* ZrGe3O8 [P2]: PBEsol (remark: doubtful) hole mass (harmonic mean over directions) 2.015 m_e
* CdAt2 [R-3m]: LAK hole mass (harmonic mean over directions) 0.730 m_e
* Mg2CaS3 [Immm]: r2SCAN hole mass (harmonic mean over directions) 0.572 m_e
* ordered Mg2TiSi0.5Ge0.5N4 [Pm]: r2SCAN hole mass (harmonic mean over directions) 1.548 m_e, energy of mixing from Mg2TiSiN4 and Mg2TiGeN4 in the Pmn21 structure 2.210 meV/atom
* ordered CdGeP1.5As0.5 [C2]: GAM hole mass (harmonic mean over directions) 0.147 m_e
* In2AlSi3C3N3 [P31m]: r2SCAN hole mass (harmonic mean over directions) 0.512 m_e, shear modulus (Hill average) 121.3 GPa, Young's modulus (Hill average) 300.0 GPa, energy of mixing from AlSiCN and InSiCN in the P3m1 structure -10.39 meV/atom, Poisson's ratio (Hill average) 0.236, Vickers hardness (empirical estimate) 18.32 GPa
* Hf2ZrSe6 [P-31m]: rev-vdW-DF2 (remark: doubtful: the gap is so narrow that the bands may be inverted) hole mass (harmonic mean over directions) 0.278 m_e
* MnZrBa2O6 [Fm-3m]: r2SCAN (remark: not the ground state; doubtful) hole mass (harmonic mean over directions) 1.229 m_e
* HfMg2GeO6 [R3]: AM05 (remark: doubtful) hole mass (harmonic mean over directions) 1.652 m_e
* CoFCl [P21/m], 2D sheet, 2 monolayers: mTASK hole mass (harmonic mean over directions) 6.072 m_e, largest spin moment on one atom 2.801 μB
* SnAgFrCl2F4 [C2]: r2SCAN (remark: doubtful) hole mass (harmonic mean over directions) 6.381 m_e
* α-ZrNCl [Pmmn], sheet, 2 layers: LDA hole mass (harmonic mean over directions) 0.451 m_e